r2SCAN gives an ordered alloy with Ag on 1 of 16 W sites in W (Im-3m) (neutral W15Ag cell of symmetry Pm-3m) an average cell edge a reduced to the host unit cell of 3.172 Å. r2SCAN gives an ordered alloy with Ni on 1 of 16 Mo sites in Mo (Im-3m) (neutral Mo15Ni cell of symmetry Pm-3m) an average cell edge a reduced to the host unit cell of 3.134 Å.